DFT results

monoclinic HfO$_{2}$ (P2$_{1}$/c, No. 14), $\mathrm{N_{O}}$, O site in a shell of 3 Hf, mean radius 2.08 Å, charge states +1 and 0 with net moments of 0 μB and 1 μB respectively by r²SCAN (remark: one charge is never the lowest (negative U)) => mass-weighted displacement ΔQ between the charge states (+1/0) 6.06 amu^½ Å, largest displacement of an atom between the charge states (+1/0) 0.84 Å